Compound, Space group, Case, Method, Remark, Result
wurtzite zinc oxide, P63mc, "oxygen vacancy, charge +2, atom: O with 4 Zn at 1.90 to 2.01 Å, 3.2 Å from the defect", PBEsol ΔSCF on r2SCAN geometries, such values missed their lab check, O 1s binding energy shift with respect to the pristine bulk 0.95 eV
aqueous-phase [Pd(C3H4N2)(OH)(H2O)2]+, -, "square planar, singlet, ligand bound by 1 ring N, protonated at ring N; ligand, in any protonation state: pyrazole", B3LYP-D4/C-PCM with 12 explicit outer waters, -, average Pd–N(ring) bond length 2.000 Å; average Pd–O distance to the hydroxo ligands 1.995 Å; mean Pd–O(aqua) distance 2.067 Å; number of solute–H···OH₂ hydrogen bonds to the outer waters 5; number of H-bonds accepted by the solute from the outer waters 2
6R-calcium disilicide, -, -, TASK, not checked against measurements, "resistivity–mean free path product for transport along a, constant-λ approximation 42.3 ×10⁻¹⁶ Ω m²; ρ₀λ product along c (constant mean free path approximation) 95.0 ×10⁻¹⁶ Ω m²; directionally averaged resistivity–mean free path product, constant-λ approximation 51.9 ×10⁻¹⁶ Ω m²"
gas-phase ion-pair formation e⁻ + Sn(OMe) → Sn⁺ + OCH3⁻ + e⁻, -, -, B2GP-PLYP-D3(BJ)//ωB97X-D3(BJ), not checked against measurements, 0 K thermochemical threshold energy 8.76 eV
gaseous SiHF2Br, -, name: bromodifluorosilane, ωB97M-V//ωB97X-D3(BJ), -, Br 4p AO contribution to the ionized MO (vertical ionization) 91 %; H 1s AO contribution to the ionized MO (vertical ionization) 5 %; RMS radius of the vertically ionized orbital 1.4 Å
CH2C(OH)CHCO_ads on rhodium (111), -, -, optB88-vdW//rev-vdW-DF2, the same calculation in rev-vdW-DF2 missed its lab check, "surface binding energy of the adsorbate, Eb (negative if bound) -2.94 eV; formation energy taking CH4(g), H2O(g) and H2(g) as reference states 3.96 eV"
gas-phase reaction SiCl(CH3)3 + cyclo[NHSiH2NHSiH2] → Si(CH3)3(cyclo[NSiH2NHSiH2]) + HCl, -, second reactant: a molecular model of a silazane ring of two Si; surface modeled: silicon nitride, transition-state theory with Eckart tunneling on PBE0-D3(BJ)//ωB97X-D3(BJ), not checked against measurements; a structure keeps a stray imaginary mode, log₁₀ of the rate coefficient in cm³ molecule⁻¹ s⁻¹ at 100 °C in the high-pressure limit -30.2; log₁₀ of the rate coefficient in cm³ molecule⁻¹ s⁻¹ at 200 °C in the high-pressure limit -27.1; log₁₀ of the rate coefficient in cm³ molecule⁻¹ s⁻¹ at 300 °C in the high-pressure limit -25.0; log₁₀ of the rate coefficient in cm³ molecule⁻¹ s⁻¹ at 400 °C in the high-pressure limit -23.6
the gas-phase reaction Ge(NH2)(NMe2)3 → Ge(NMe2)3 + NH2, -, -, ωB97M-V//PBE0-D3(BJ), not checked against measurements, DH_298 (bond dissociation enthalpy) 359.7 kJ/mol; Gibbs energy change on reaction at 298 K and 1 bar 310 kJ/mol; Gibbs energy change on reaction at 500 K and 1 bar 275 kJ/mol; Gibbs energy change on reaction at 700 K and 1 bar 241 kJ/mol
a shorted capacitor of wurtzite AlN (0001) between Mo(110) electrodes, -, "10 cation planes thick, bcc Mo strained to fit the film, abrupt single-domain model, planes counted from the interface that the polarization points away from", r2SCAN+rVV10, not checked against measurements, out-of-plane polar offset Δz(cation–anion) at cation plane 1 0.60 Å; out-of-plane polar offset Δz(cation–anion) at cation plane 2 0.59 Å; out-of-plane polar offset Δz(cation–anion) at cation plane 3 0.60 Å; out-of-plane polar offset Δz(cation–anion) at cation plane 4 0.60 Å; out-of-plane polar offset Δz(cation–anion) at cation plane 5 0.59 Å; out-of-plane polar offset Δz(cation–anion) at cation plane 6 0.60 Å
cubic boron nitride, F-43m, "boron antisite on the nitrogen site, charge +2, atom: N with 4 B at 1.49 to 1.64 Å, 2.5 Å from the defect", r2SCAN ΔSCF, such values missed their lab check, initial-state contribution to the N 1s core-level shift relative to the perfect crystal 1.84 eV
"monoclinic HfO2 of space group P21/c doped with La (6.25% of cation sites) and Al (6.25% of cation sites), compensated by vacancies on 3.12% of O sites", -, "fully relaxed, single Hf28La2Al2O62 SQS", LDA, not checked against measurements; the polar phase is strongly distorted, relative energy with respect to the ferroelectric Pca2_1 phase -21.5 meV per formula unit
a-In-Zn-O (cation ratio In:Zn = 1:2), -, "In atom (with a share of the trapped electrons; neighbours O at 2.16, 2.16, 2.16 and 2.25 Å; nearest metal Zn at 2.87 Å; 1.77 Å from the defect) at an O vacancy (charge 0; the missing O was bonded to 2 In and 2 Zn; nearest metals Zn at 1.7 Å, In at 1.8 Å, In at 2.1 Å, Zn at 2.9 Å and Zn at 3.5 Å)", r2SCAN ΔSCF, not checked against measurements; a learned potential made the glass; it may ionize in a larger cell, "EB(In 3d) − ⟨EB(In 3d, defect-free film)⟩ -0.57 eV"
non-crystalline In–Ga–Zn oxide with [In]:[Ga]:[Zn] = 1:1:2, -, "Zn atom (bonded to 4 O; 3.57 Å from the defect) at interstitial H (charge -1; as H on metal; nearest metals Zn at 1.5 Å, In at 2.0 Å, In at 3.3 Å, Zn at 3.6 Å and In at 3.7 Å)", r²SCAN, such values missed their lab check; a learned potential made the glass; usually not the lowest form at this charge; includes a lasting rearrangement of the glass, C_Q(⁶⁷Zn) -21.8 MHz; quadrupolar asymmetry parameter ηQ 0.36
clean Si0.75Ge0.25(001)-(2×1) at the in-plane lattice constant of Si (−1.0% strain), -, "reaction AsH3(g) → AsH2* + H* (dissociative adsorption; AsH2 goes to the Si atom and H to the Ge atom) at the two atoms of one dimer (bare Si and bare Ge), lateral cell area of 2.36 nm²", transition-state theory on HSE06-D3(BJ)//r2SCAN+rVV10, r2SCAN+rVV10 missed its lab check on barriers; one random arrangement of the alloy, log10(k/s⁻¹) from the adsorbed state at 1000 °C 9.6
the aqueous cleavage of the B-O bond of B(OH)2-OSi(OH)3 (a cluster model of borosilicate glass) by NH2OH (by its O), -, "3 further explicit waters, etchant at 1 mol/L, associative path", ωB97M-V/SMD//B3LYP-D4, this method missed its lab check, "Eel(reactant complex) − Eel(separated reactants) -52.9 kJ/mol; Eel(TS1, B-O formation) − Eel(separated reactants) -33.7 kJ/mol; electronic energy of the first intermediate (adduct) relative to the separated reactants -69.0 kJ/mol; electronic energy of the second transition state (hydrogen transfer) with respect to the isolated reactants -13.1 kJ/mol; ΔEel(separated reactants → adduct IM2) -16.9 kJ/mol; electronic energy of TS3 (B-O bond cleavage) relative to the separated reactants -15.9 kJ/mol"
non-crystalline In–Ga–Zn oxide with [In]:[Ga]:[Zn] = 3:1:1, -, "O atom (neighbours Ga at 1.95 Å (which has 4 O), In at 2.15 Å (5 O), In at 2.18 Å (5 O), In at 2.25 Å (6 O)), non-defective cell, melt-quench realization 4", LAK ΔSCF on r2SCAN geometries, not checked against measurements; a learned potential made the glass, "EB(O 1s) − ⟨EB(O 1s, defect-free film)⟩ 0.72 eV"
a-HfO2 (6.7 OH/nm²), -, "reaction O-H* + HfCpCl3 → O-HfCl3* + CpH (HfCpCl3 = trichloro(cyclopentadienyl)hafnium) at a full inhibitor layer of bis(dimethylamino)dimethylsilane (bound by SiMe2(NMe2)2 + H* → SiC4H12N* + C2H7N; 1.7 per nm²), less one molecule per cell,, 1.19 nm² supercell, gas pressure 10 Pa", transition-state theory on HSE06-D3(BJ)//r2SCAN+rVV10, not checked against measurements; a higher saddle may lie on the way; an unconfirmed saddle; includes a rearrangement of the surface; one patch of a glass that a learned potential made; other bonds change too; with estimated vibrations, "log10 of the site-normalised net rate (s⁻¹) at 150 °C, parallel reactions not considered 4.1; log10 of the site-normalised net rate (s⁻¹) at 250 °C, parallel reactions not considered 4.1; log10 of the site-normalised net rate (s⁻¹) at 350 °C, parallel reactions not considered 4.0"
"aqueous conversion of [Ti(C4H3O5)(OH)(H2O)2] (distorted octahedral, singlet, ligand bound by 1 alcohol O and 2 carboxyl O) to [Ti(C4H4O5)(OH)2(H2O)] (trigonal bipyramidal, singlet, ligand bound by 1 alcohol O and 1 carboxyl O, protonated at carboxyl O)", -, "balanced by liquid water; ligand, in any protonation state: L-malate", r2SCAN-D4/SMD//B3LYP-D4 with no outer waters, not checked against measurements, standard free energy change ΔG° at 25 °C 13.4 kJ/mol
amorphous InGaZnO4 with 6.9 OH per nm², -, "reaction C3H9OSi* + H* → C3H10OSi at a full inhibitor layer of (dimethylamino)trimethylsilane (bound by SiMe3(NMe2) + H* → SiC3H9* + C2H7N; 3.4 per nm²), 1.16 nm² cell", transition-state theory on optB88-vdW//r2SCAN+rVV10, r2SCAN+rVV10 missed its lab check on layers' densities and losses; one patch of a glass that a learned potential made; the loss may only thin the layer; the saddle may be that of another motion; the slab has a lower form, "log10 of the site-normalised net rate (s⁻¹) at 150 °C, parallel reactions not considered -12.4; log10 of the site-normalised net rate (s⁻¹) at 250 °C, parallel reactions not considered -6.4; log10 of the site-normalised net rate (s⁻¹) at 350 °C, parallel reactions not considered -2.4; log10 of the site-normalised net rate (s⁻¹) at 450 °C, parallel reactions not considered 0.4"
YReB4, Pbam, "r2SCAN structure, axes c < a < b", r2SCAN + Boltzmann transport with a constant relaxation time, this method missed its lab check on Hall coefficients for a constant mean free path; the mean Hall coefficient's sign depends on the scattering that is assumed, "low-field ordinary Hall constant at 295 K for a field applied along the a direction (positive if hole-like) 2.09 ×10⁻¹⁰ m³/C; ordinary RH (B ∥ b, B → 0, 295 K) 2.29 ×10⁻¹⁰ m³/C; ordinary Hall coefficient R0 in the low-field limit (T = 295 K, H ∥ c, negative for electrons) 0.472 ×10⁻¹⁰ m³/C; directional mean of the ordinary Hall coefficient for ωcτ ≪ 1 at 295 K (RH < 0 for electrons) 1.62 ×10⁻¹⁰ m³/C"
the reaction CH3C(CH2)N* → CH3C(CH)N* + H* on Si-terminated hexagonal MoSi2(10-11), -, -, RPBE//rev-vdW-DF2, -, "intrinsic activation energy of the surface step, from the adsorbed reactant 1.15 eV"
wurtzite GaN with Ca on 25% of the cation sites and Ta on 12.5% of the cation sites, -, "stress-free, one quasi-random Ga30Ca12Ta6N48 cell, uniform polarization reversal through the layered hexagonal structure", r2SCAN+rVV10, -, average displacement of the anions with respect to the cations 1.268 Å; effective charge of an anion over its travel -3.04 e
gaseous SnClBr2⁺, -, "singlet, cation of: dibromochlorotin", ωB97X-D3(BJ), -, harmonic frequency 1 of 6 (lowest to highest) 73 cm⁻¹; harmonic frequency 2 of 6 (lowest to highest) 95 cm⁻¹; harmonic frequency 3 of 6 (lowest to highest) 95 cm⁻¹; harmonic frequency 4 of 6 (lowest to highest) 277 cm⁻¹; harmonic frequency 5 of 6 (lowest to highest) 353 cm⁻¹; harmonic frequency 6 of 6 (lowest to highest) 458 cm⁻¹
self-diffusion along the boundary of an hcp Ru (20-21)[1-210] symmetric tilt bicrystal, -, -, r²SCAN, this method missed its lab check; may depend on the cell's width, activation energy in the easiest direction minus the bulk value -2.30 eV
MnCl2(s), R-3m, etch reaction MnCl2(s) + 2 pyridine(g) → MnCl2(py)2(g) (py = pyridine), ωB97M-V//r2SCAN+rVV10, only r2SCAN+rVV10 has a lab check's verdict, overall energy of reaction per atom etched 0.07 eV
amorphous SiO2 with 4.1 OH per nm², -, "surface O atom (bonded to H and Si, and to Ta of the adsorbate; donating an H bond to O; 0.1 Å below the adsorbate-free surface's top heavy atom) beside intact adsorbed TaF5, coverage 0.69 per nm²", r2SCAN+rVV10, "one small patch, and a learned potential made the glass; the surface is metastable, as it has a lower form", "bond distance R(O–H) 1.03 Å; bond distance R(O–Si) 1.64 Å; bond length between surface O and adsorbate Ta 2.20 Å; length of the hydrogen bond donated to oxygen, measured between H and the acceptor 1.47 Å"
"F-covered Ir(111) at a coverage of 7.9 F atoms/nm², starting from the clean surface", -, "reaction HF(g) → F(surface) + 1/2 H2(g), A = 0.76 nm² per surface cell", rev-vdW-DF2//r2SCAN+rVV10, r2SCAN+rVV10 missed its lab check, mean ΔE_rxn from zero up to this coverage 0.30 eV
non-crystalline In–Ga–Zn oxide with [In]:[Ga]:[Zn] = 2:1:1, -, "O atom (bonded to 1 In, 1 Ga and 2 Zn; 2.90 Å from the defect) at interstitial H (charge -1; as H on metal; nearest metals Zn at 1.7 Å, In at 1.9 Å, In at 2.6 Å, Zn at 2.7 Å and In at 3.0 Å)", r²SCAN, "not checked against measurements; a learned potential made the glass; usually not the lowest form at this charge; without the cell's charged background, about 0.2 eV higher per unit of positive charge; with the core hole its sign may differ", "O 1s binding energy shift without final-state effects, relative to the O average in the defect-free film 0.24 eV; ΔEB(O 1s, initial state) with respect to the same site in the defect-free cell -0.01 eV"
rutile TiO2 with 1 Ba for Ti and 2 F for O in 16 formula units, -, "lowest arrangement found, stress-free, space group P1, the ideal rutile cell's axes a ≤ b", r2SCAN+rVV10, not checked against measurements; the rutile cell is partly reconstructed; the rutile cell can't hold a distortion that may lower it; undoped rutile TiO2 comes out much too soft; includes local shifts around the defects, "mean Ti polar displacement along the a axis 0.012 Å; average polar displacement of Ti along b 0.066 Å; mean Ti polar displacement ⟨uc⟩ 0.032 Å; ionic polarisation (point-charge model, formal valences) 14.2 μC cm⁻²"
fluorosilicate glass (SiOF) with 7% F (modelled as Si36F8O68), -, "reaction Si-F + H2O → Si-OH + HF of one molecule with one Si-F bond, mean over 3 typical bonds", r2SCAN on r2SCAN+rVV10 geometries, "barely checked against measurements; the glass is a bond-switching model; probably about 0.2 eV too low, to judge by coupled cluster on molecules", saddle-point energy (isolated molecule + pristine glass taken as zero) 1.07 eV; energy barrier relative to the most stable pre-reaction complex at the bond 1.23 eV
ZrCo2Si2, I4/mmm, r2SCAN structure, r2SCAN + spin-orbit coupling + Boltzmann transport with a constant mean free path, the same calculation in r2SCAN missed its lab check, "low-field ordinary Hall constant at 295 K for a field applied along the a direction (positive if hole-like) 0.407 ×10⁻¹⁰ m³/C; ordinary Hall coefficient R0 in the low-field limit (T = 295 K, H ∥ c, negative for electrons) -0.008 ×10⁻¹⁰ m³/C; directional mean of the ordinary Hall coefficient for ωcτ ≪ 1 at 295 K (RH < 0 for electrons) 0.269 ×10⁻¹⁰ m³/C"
amorphous In-Ga-Zn oxide (In:Ga:Zn = 2:1:3), -, "O atom (bonded to 2 In, 1 Ga and 1 Zn; 2.76 Å from the defect) at interstitial H (charge -1; as H on metal; nearest metals In at 1.7 Å, Ga at 2.6 Å, Zn at 2.7 Å, Ga at 2.8 Å and Zn at 3.1 Å)", r²SCAN, such values missed their lab check; a learned potential made the glass; usually not the lowest form at this charge; includes a lasting rearrangement of the glass, oxygen-17 quadrupolar coupling C_Q 1.65 MHz; quadrupolar asymmetry parameter ηQ 0.89